Computed values

r2SCAN meta-GGA run on BaFe2HfO6 (#146) finished: magnetic moment = 0.0 μB/atom
r2SCAN meta-GGA run on CoNi2OF4 (#36) finished: magnetic moment = 0.4 μB/atom
PBE+D3(BJ) run on VWS2Se2 (#187), using the TaWS2Se2 cell parameters finished: magnetic moment = 0.2 μB/atom
DFT (PBE) run on VRuSi (P-62m) finished: magnetic moment = 0.3 μB/atom
r2SCAN meta-GGA run on Mn3NiSn2O8 (#74) finished: magnetic moment = 0.2 μB/atom
PW91 run on Ni2MnIn (#225), ε_biax = -0.8% in the (001) plane finished: magnetic moment = 1.1 μB/atom [experiment: unstrained Ni2MnIn (L2_1, Fm-3m): saturation moment per atom = 1.11 μB]
r2SCAN meta-GGA run on Ba2Mg2FeF10 (C2/m) finished: magnetic moment = 0.3 μB/atom
DFT (PBE) run on MnFeNiO4 (#74), pressurized to 7.5 GPa finished: magnetic moment = 0.1 μB/atom
r2SCAN+rVV10 run on Sr3HfMn2O9 (#99), ε_biax = -0.75% in the (001) plane finished: magnetic moment = 0.0 μB/atom
r2SCAN meta-GGA run on C14 Laves phase TiFe2, ε_biax = -1.6% in the (0001) plane (remark: doubtful) finished: magnetic moment = 1.0 μB/atom
DFT (PBE) run on L12-ordered Fe3Pt, ε_biax = -1% in the (001) plane finished: magnetic moment = 2.1 μB/atom [experiment: unstrained Fe3Pt (Cu3Au (L1_2) type, ordered, Pm-3m): saturation moment per atom = 2.2 μB (extrapolated to 0 K, magnetization)]
DFT (PBE) run on EuAgO2 (#166) finished: magnetic moment = 1.5 μB/atom
DFT (PBE) run on VWN2 (#123), using the TiWN2 cell parameters finished: magnetic moment = 0.2 μB/atom
DFT (PBEsol) run on TiCo (Pm-3m) (remark: doubtful) finished: magnetic moment = 0.3 μB/atom
PBE+U run on CsFeZrO4 (#44) finished: magnetic moment = 0.0 μB/atom
DFT-LDA run on FeCo3S8 (#148), ε_biax = -2% in the (0001) plane finished: magnetic moment = 0.2 μB/atom